Calculated properties

Within MACE-MPA-0 (machine-learned potential), HfSnSiGeO7 (P1, no. 1) (remark: doubtful: the cell and its end members may not have kept one structure) is found to have an energy of mixing from SnHfGe2O7 and SnHfSi2O7 in the C2 structure of 1.423 meV/atom.